DFT results

a bilayer of MoSSe (Se-Mo-S from the bottom) on MoSSe (S-Mo-Se from the bottom) sliding from AbA BcB to AbA CaC stacking, under a vertical pressure of 1 GPa, sites lettered from the bottom, anions in capitals by HSE06-D3(BJ) on r2SCAN+rVV10 geometries (remark: not checked against measurements) -> change in the electrostatic potential jump, upper minus lower vacuum 93.2 mV, out-of-plane 2D switchable polarisation (magnitude of ΔP_z/2) 0.412 pC/m